First-principles data

We ran r2SCAN on IrRh4Ti (Cmmm, orthorhombic) and found that its density of electronic states at ε_F is 0.93 per eV per atom.

When ZnAg5 (P4/mmm, tetragonal) is calculated with r2SCAN, the real part ε_1 of the complex permittivity for 633 nm light is -20 and the imaginary part of the dielectric function at 633 nm is 3.0.